Simulation summary

C on As's site with added H near the interface of Al2O3 on As-terminated In0.5Ga0.5As(001), 3.8 Å inside the In0.5Ga0.5As from interface 1, where its top As-terminated (001) surface meets Al2O3 by r2SCAN (remark: one site in one model; not checked against measurements) -> H binding energy, EF at the valence band top of In0.5Ga0.5As, reference interstitial H 9.1 Å into In0.5Ga0.5As, positive when bound 1.64 eV, dissociation energy to interstitial H 9.1 Å inside the In0.5Ga0.5As, Fermi level at the middle of the In0.5Ga0.5As band gap 1.64 eV, binding energy (bound if positive) versus interstitial H at a depth of 9.1 Å in In0.5Ga0.5As, Fermi energy at the CBM of In0.5Ga0.5As 1.64 eV